DFT results

Compound & Symmetry & System & Functional & Remark & Result \\
\hline
(100)-oriented LuBiO₄ surface & No. 14 & film 7.6 angstroms in thickness & r2SCAN & - & calculated band-gap energy 1.01 eV \\
(110)-oriented La₅Se₄S surface & No. 139 & film 6.0 angstroms in thickness & PBEsol & - & work function φ 2.70 eV \\
(010)-oriented Mo₂Si₃Ge surface & No. 38 & film 4.6 angstroms in thickness & MACE-MPA-0 (machine-learned potential) & - & E_surf 1.77 J m⁻² \\
CaMg₃Zn & No. 11 & - & HSE06 & - & density of states within about 0.2 eV of the Fermi energy 0.425 states/eV per atom \\
NbWS₄ & No. 1 & neutral W antisite on the Nb site (W_Nb), cell size N_atoms = 36 & r2SCAN+D3(BJ) & - & density of states within about 0.4 eV of the Fermi energy 0.357 states/eV per atom \\
InGaAl₃As₅ & No. 8 & - & PBEsol & - & average electron effective mass 0.07 m_0 \\
KH₂CoPO₅ & No. 31 & Si substitutional on P (Si_P), sublattice concentration 1/4 & HSE06 & doubtful: the cell isn't fully relaxed & substitution energy 1.19 eV \\
GaAlBN3 & P21 & Zn substituting for B, 1 in 6 & r2SCAN+D3(BJ) & doubtful: it includes the strain energy of another functional's geometry & substitution energy 4.34 eV \\